compound; symmetry; functional; remark; net spin moment [μ_B/atom]
LiV2N3; C2/m, no. 12; r2SCAN; the magnetic order is undecided; 0.07